La3Cr2N6 in I4/mmm, (101) slab, film thickness 11.2 Å by vdW-DF (remark: doubtful: it includes the strain energy of another functional's geometry) -> γ_surf 0.98 J/m²
Hf5Si3 in P63/mcm, Sb substituting for Hf (15-fold site), 1 in 20 by rev-vdW-DF2 -> density of states within about 0.4 eV of the Fermi energy 0.564 states/eV per atom